the gas-phase reaction Se(hmds)2 → Se(hmds) + hmds, hmds: bis(trimethylsilyl)amido by PBE0-D3(BJ) (remark: not checked against measurements) → bond dissociation enthalpy at 298 K 230.8 kJ/mol, reaction entropy at 298 K and 1 bar 249 J/(mol K)
gas-phase reaction Si(NMe2)3(OSiMe3) → Si(NMe2)3 + OSiMe3 by PBE0-D3(BJ) (remark: not checked against measurements) → bond dissociation enthalpy at 298 K 560.5 kJ/mol, reaction entropy at 298 K and 1 bar 213 J/(mol K)
gas-phase reaction AuMe3(PH3) → AuMe3 + PH3 by ωB97M(2)//PBE0-D3(BJ) (remark: this method missed its lab check) → bond dissociation enthalpy at 298 K 122.4 kJ/mol
gas-phase reaction BMe2I → BMeI + Me by CCSD(T)//PBE0-D3(BJ) (remark: not checked against measurements) → bond dissociation enthalpy at 298 K 429.1 kJ/mol
gas-phase reaction Zr(OMe)4(OH2) → Zr(OMe)4 + H2O by ωB97M-V//PBE0-D3(BJ) (remark: not checked against measurements) → bond dissociation enthalpy at 298 K 41.1 kJ/mol, Gibbs energy of reaction at 298 K and 1 bar 2 kJ/mol, Gibbs energy of reaction at 500 K and 1 bar -23 kJ/mol, Gibbs energy of reaction at 700 K and 1 bar -47 kJ/mol
the gas-phase reaction YCp2(NCO) → YCp2 + NCO by ωB97M-V//PBE0-D3(BJ) (remark: not checked against measurements) → bond dissociation enthalpy at 298 K 536.0 kJ/mol, Gibbs energy of reaction at 298 K and 1 bar 490 kJ/mol, Gibbs energy of reaction at 500 K and 1 bar 456 kJ/mol, Gibbs energy of reaction at 700 K and 1 bar 423 kJ/mol
the gas-phase reaction Hf(OMe)4(C2H4) → Hf(OMe)4 + C2H4 by CCSD(T)//PBE0-D3(BJ) (remark: not checked against measurements; a ligand is only loosely held) → bond dissociation enthalpy at 298 K 10.3 kJ/mol
gas-phase reaction ZnCl(NSi2H6) → ZnCl + NSi2H6, NSi2H6: disilylamido by CCSD(T)//PBE0-D3(BJ) (remark: not checked against measurements) → bond dissociation enthalpy at 298 K 399.8 kJ/mol
gas-phase reaction Si(OMe)3(SH) → Si(OMe)3 + SH by r2SCAN-D4//PBE0-D3(BJ) (remark: not checked against measurements) → bond dissociation enthalpy at 298 K 388.8 kJ/mol
the gas-phase reaction Zr(NMe2)3(NEt2) → Zr(NMe2)2(NEt2) + NMe2 by ωB97M-V//PBE0-D3(BJ) (remark: not checked against measurements) → bond dissociation enthalpy at 298 K 373.2 kJ/mol, Gibbs energy of reaction at 298 K and 1 bar 316 kJ/mol, Gibbs energy of reaction at 500 K and 1 bar 275 kJ/mol, Gibbs energy of reaction at 700 K and 1 bar 235 kJ/mol
gas-phase reaction Mo(PF3)5 → Mo(PF3)4 + PF3 by PBE0-D3(BJ) (remark: this method missed its lab check) → bond dissociation enthalpy at 298 K 169.7 kJ/mol, reaction entropy at 298 K and 1 bar 160 J/(mol K)
gas-phase reaction Cd(OiPr)2 → Cd(OiPr) + OiPr by ωB97M-V//PBE0-D3(BJ) (remark: not checked against measurements) → bond dissociation enthalpy at 298 K 292.9 kJ/mol, Gibbs energy of reaction at 298 K and 1 bar 238 kJ/mol, Gibbs energy of reaction at 500 K and 1 bar 197 kJ/mol, Gibbs energy of reaction at 700 K and 1 bar 157 kJ/mol
gas-phase reaction AlEt3(SMe2) → AlEt3 + Me2S by PBE0-D3(BJ) (remark: this method missed its lab check) → bond dissociation enthalpy at 298 K 78.8 kJ/mol, reaction entropy at 298 K and 1 bar 168 J/(mol K)
gas-phase reaction Zn(acac)2(OH2) → Zn(acac)2 + H2O, acac: acetylacetonato by r2SCAN-D4//PBE0-D3(BJ) (remark: not checked against measurements; a ligand is only loosely held) → bond dissociation enthalpy at 298 K 24.3 kJ/mol
gas-phase reaction InBr3(PH3) → InBr3 + PH3 by CCSD(T)//PBE0-D3(BJ) → bond dissociation enthalpy at 298 K 60.4 kJ/mol
the gas-phase reaction Zr(SiMe3)(OMe)3 → Zr(OMe)3 + SiMe3 by ωB97M(2)//PBE0-D3(BJ) (remark: not checked against measurements) → bond dissociation enthalpy at 298 K 243.2 kJ/mol
the gas-phase reaction Si(tBu)Cl3 → SiCl3 + tBu by ωB97M-V//PBE0-D3(BJ) → bond dissociation enthalpy at 298 K 365.0 kJ/mol, Gibbs energy of reaction at 298 K and 1 bar 302 kJ/mol, Gibbs energy of reaction at 500 K and 1 bar 259 kJ/mol, Gibbs energy of reaction at 700 K and 1 bar 217 kJ/mol
gas-phase reaction SbMe2(NCO) → SbMe2 + NCO by r2SCAN-D4//PBE0-D3(BJ) (remark: not checked against measurements) → bond dissociation enthalpy at 298 K 330.9 kJ/mol
the gas-phase reaction TiCp2(OiPr)2 → TiCp2(OiPr) + OiPr by ωB97M(2)//PBE0-D3(BJ) (remark: not checked against measurements) → bond dissociation enthalpy at 298 K 298.7 kJ/mol
the gas-phase reaction NBr2 → NBr + Br by PBE0-D3(BJ) (remark: not checked against measurements) → bond dissociation enthalpy at 298 K 157.7 kJ/mol, reaction entropy at 298 K and 1 bar 116 J/(mol K)
gas-phase reaction Ru(CO)3 → Ru(CO)2 + CO by CCSD(T)//PBE0-D3(BJ) (remark: a ground state's spin is unsure) → bond dissociation enthalpy at 298 K 151.8 kJ/mol
gas-phase reaction Ca(dmamp)2 → Ca(dmamp) + dmamp, dmamp: 1-dimethylamino-2-methyl-2-propoxo by CCSD(T)//PBE0-D3(BJ) (remark: not checked against measurements; the program warned about an electronic state) → bond dissociation enthalpy at 298 K 475.9 kJ/mol
the gas-phase reaction ReH(CO)5 → Re(CO)5 + H by ωB97M-V//PBE0-D3(BJ) (remark: not checked against measurements) → bond dissociation enthalpy at 298 K 314.6 kJ/mol, Gibbs energy of reaction at 298 K and 1 bar 280 kJ/mol, Gibbs energy of reaction at 500 K and 1 bar 256 kJ/mol, Gibbs energy of reaction at 700 K and 1 bar 232 kJ/mol
the gas-phase reaction LaCp2(CF3) → LaCp2 + CF3 by ωB97M-V//PBE0-D3(BJ) (remark: not checked against measurements) → bond dissociation enthalpy at 298 K 358.0 kJ/mol, Gibbs energy of reaction at 298 K and 1 bar 312 kJ/mol, Gibbs energy of reaction at 500 K and 1 bar 279 kJ/mol, Gibbs energy of reaction at 700 K and 1 bar 246 kJ/mol
the gas-phase reaction SiPh4 → SiPh3 + Ph by r2SCAN-D4//PBE0-D3(BJ) (remark: not checked against measurements) → bond dissociation enthalpy at 298 K 379.3 kJ/mol
gas-phase reaction GaF2 → GaF + F by PBE0-D3(BJ) (remark: not checked against measurements) → bond dissociation enthalpy at 298 K 282.4 kJ/mol, reaction entropy at 298 K and 1 bar 108 J/(mol K)
the gas-phase reaction W(NMe2)6 → W(NMe2)5 + NMe2 by PBE0-D3(BJ) (remark: not checked against measurements) → bond dissociation enthalpy at 298 K 222.7 kJ/mol, reaction entropy at 298 K and 1 bar 237 J/(mol K)
gas-phase reaction Sn(SiH3)Cl3 → Sn(SiH3)Cl2 + Cl by ωB97M-V//PBE0-D3(BJ) → bond dissociation enthalpy at 298 K 363.3 kJ/mol, Gibbs energy of reaction at 298 K and 1 bar 319 kJ/mol, Gibbs energy of reaction at 500 K and 1 bar 289 kJ/mol, Gibbs energy of reaction at 700 K and 1 bar 258 kJ/mol
gas-phase reaction Ge2H6 → GeH3 + GeH3 by ωB97M-V//PBE0-D3(BJ) → bond dissociation enthalpy at 298 K 282.0 kJ/mol, Gibbs energy of reaction at 298 K and 1 bar 234 kJ/mol, Gibbs energy of reaction at 500 K and 1 bar 202 kJ/mol, Gibbs energy of reaction at 700 K and 1 bar 170 kJ/mol
the gas-phase reaction NbCl5(OH2) → NbCl5 + H2O by CCSD(T)//PBE0-D3(BJ) (remark: not checked against measurements) → bond dissociation enthalpy at 298 K 62.4 kJ/mol
the gas-phase reaction AsMe2(NHtBu) → AsMe2 + NHtBu by CCSD(T)//PBE0-D3(BJ) (remark: not checked against measurements) → bond dissociation enthalpy at 298 K 268.4 kJ/mol
gas-phase reaction SiCl3(NMe2) → SiCl3 + NMe2 by r2SCAN-D4//PBE0-D3(BJ) (remark: not checked against measurements) → bond dissociation enthalpy at 298 K 367.9 kJ/mol